{"compound": "AgGa2S3I", "space_group": "Cm", "method": "MACE-MPA-0+D3(BJ) (machine-learned potential)", "shear modulus (Hill average) [GPa]": 17.69, "Young's modulus (Hill average) [GPa]": 46.66, "Poisson's ratio (Hill average)": 0.319, "longitudinal speed of sound in a polycrystal [km/s]": 3.808, "transverse speed of sound in a polycrystal [km/s]": 1.965, "elastic Debye temperature [K]": 226.0}
{"compound": "BaSr2MgAg2", "space_group": "I4mm", "method": "PET-MAD-S 1.6 (machine-learned potential)", "shear modulus (Hill average) [GPa]": 13.33, "Young's modulus (Hill average) [GPa]": 34.21, "highest zone-centre vibration of the computed cell [cm⁻¹]": 166.1, "energy of mixing from Ba3MgAg2 and Sr3MgAg2 in the P4/mmm structure [meV/atom]": 7.086, "Poisson's ratio (Hill average)": 0.283, "longitudinal speed of sound in a polycrystal [km/s]": 3.091}
{"compound": "KVCl6", "space_group": "F-43m", "method": "MACE-MPA-0 (machine-learned potential)", "shear modulus (Hill average) [GPa]": 2.65, "Young's modulus (Hill average) [GPa]": 6.92, "elastic constant C11 [GPa]": 8.32, "elastic constant C12 [GPa]": 4.80, "elastic constant C44 [GPa]": 3.48, "Poisson's ratio (Hill average)": 0.307}
{"compound": "NbMnFe", "space_group": "Imma", "method": "MACE-MPA-0 (machine-learned potential)", "shear modulus (Hill average) [GPa]": 49.68, "Young's modulus (Hill average) [GPa]": 136.0, "Poisson's ratio (Hill average)": 0.369, "longitudinal speed of sound in a polycrystal [km/s]": 5.261, "transverse speed of sound in a polycrystal [km/s]": 2.399, "elastic Debye temperature [K]": 341.9}
{"compound": "Co3NiGa4Ge4", "space_group": "I-42m", "method": "PET-OMat-S (machine-learned potential)", "remark": "not the ground state", "shear modulus (Hill average) [GPa]": 55.70, "Young's modulus (Hill average) [GPa]": 143.1, "highest zone-centre vibration of the computed cell [cm⁻¹]": 267.1, "energy of mixing from CoGaGe and NiGaGe in the P4/nmm structure [meV/atom]": 4.868, "Poisson's ratio (Hill average)": 0.285, "longitudinal speed of sound in a polycrystal [km/s]": 4.934}
{"compound": "magnesium tin nitride", "space_group": "I-42d", "method": "PET-MAD-S 1.6 (machine-learned potential)", "shear modulus (Hill average) [GPa]": 67.19, "Young's modulus (Hill average) [GPa]": 172.1, "elastic constant C11 [GPa]": 175.7, "elastic constant C12 [GPa]": 101.8, "elastic constant C13 [GPa]": 109.9, "elastic constant C33 [GPa]": 183.8}
{"compound": "V2CrMoPt8", "space_group": "Fmmm", "method": "MACE-MPA-0 (machine-learned potential)", "remark": "not the ground state", "shear modulus (Hill average) [GPa]": 112.2, "Young's modulus (Hill average) [GPa]": 293.7, "highest zone-centre vibration of the computed cell [cm⁻¹]": 212.3, "energy of mixing from VMoPt4 and VCrPt4 in the Pmmm structure [meV/atom]": -7.107, "Poisson's ratio (Hill average)": 0.309, "longitudinal speed of sound in a polycrystal [km/s]": 4.912}
{"compound": "ordered AlSb0.25As0.75", "space_group": "P21", "method": "PET-OMAD-S+D3(BJ) (machine-learned potential)", "shear modulus (Hill average) [GPa]": 35.03, "Young's modulus (Hill average) [GPa]": 89.36, "highest zone-centre vibration of the computed cell [cm⁻¹]": 352.4, "energy of mixing from AlAs and AlSb in the Pa-3 structure [meV/atom]": 13.43, "Poisson's ratio (Hill average)": 0.276, "Vickers hardness (empirical estimate) [GPa]": 5.289}
{"compound": "Hg4S2SeTe", "space_group": "P-4m2", "method": "GGA-PBEsol", "shear modulus (Hill average) [GPa]": 12.70, "Young's modulus (Hill average) [GPa]": 35.26, "elastic constant C11 [GPa]": 78.51, "elastic constant C12 [GPa]": 32.87, "elastic constant C13 [GPa]": 46.66, "elastic constant C33 [GPa]": 61.97}
{"compound": "Ba3B2Sn3O12", "space_group": "P-62m", "method": "SevenNet-0 (machine-learned potential)", "shear modulus (Hill average) [GPa]": 45.03, "Young's modulus (Hill average) [GPa]": 120.4, "elastic constant C11 [GPa]": 194.0, "elastic constant C12 [GPa]": 88.13, "elastic constant C13 [GPa]": 83.75, "elastic constant C33 [GPa]": 204.6}
{"compound": "Sc3ZnO", "space_group": "P63/m", "method": "MACE-MPA-0 (machine-learned potential)", "shear modulus (Hill average) [GPa]": 36.11, "Young's modulus (Hill average) [GPa]": 95.67, "elastic constant C11 [GPa]": 181.2, "elastic constant C12 [GPa]": 68.37, "elastic constant C13 [GPa]": 37.90, "elastic constant C33 [GPa]": 171.6}
{"compound": "magnesium tungstate", "space_group": "Cmcm", "method": "PET-OMAD-S (machine-learned potential)", "shear modulus (Hill average) [GPa]": 39.82, "Young's modulus (Hill average) [GPa]": 97.00, "Poisson's ratio (Hill average)": 0.218, "longitudinal speed of sound in a polycrystal [km/s]": 4.407, "transverse speed of sound in a polycrystal [km/s]": 2.646, "elastic Debye temperature [K]": 368.3}
{"compound": "BaSrPb4Te6", "space_group": "C2/m", "method": "PET-OMat-S (machine-learned potential)", "shear modulus (Hill average) [GPa]": 16.43, "Young's modulus (Hill average) [GPa]": 42.55, "highest zone-centre vibration of the computed cell [cm⁻¹]": 134.5, "energy of mixing from SrPb2Te3 and BaPb2Te3 in the Immm structure [meV/atom]": -0.389, "Poisson's ratio (Hill average)": 0.294, "longitudinal speed of sound in a polycrystal [km/s]": 2.896}
{"compound": "La2NSeF", "space_group": "C2/m", "method": "GGA-PBEsol", "shear modulus (Hill average) [GPa]": 30.32, "Young's modulus (Hill average) [GPa]": 78.40, "Poisson's ratio (Hill average)": 0.293, "longitudinal speed of sound in a polycrystal [km/s]": 4.141, "transverse speed of sound in a polycrystal [km/s]": 2.241, "elastic Debye temperature [K]": 268.0}
{"compound": "Sn2Ge3S2Se3", "space_group": "R3m", "method": "MACE-MPA-0 (machine-learned potential)", "remark": "doubtful: the cell is unstable against strain in DFT", "shear modulus (Hill average) [GPa]": 12.74, "Young's modulus (Hill average) [GPa]": 33.23, "elastic constant C11 [GPa]": 71.05, "elastic constant C12 [GPa]": 23.80, "elastic constant C13 [GPa]": 24.04, "elastic constant C33 [GPa]": 22.37}
{"compound": "AgAlSiO4", "space_group": "I-4", "method": "r²SCAN", "shear modulus (Hill average) [GPa]": 33.87, "Young's modulus (Hill average) [GPa]": 89.32, "elastic constant C11 [GPa]": 129.2, "elastic constant C12 [GPa]": 55.23, "elastic constant C13 [GPa]": 65.75}